According to ωB97X-D3(BJ), gaseous TaCl4(NiPr2)⁻ (doublet, anion of: tetrachloro(diisopropylamido)tantalum) has a vibrational zero-point energy of 5.455 eV.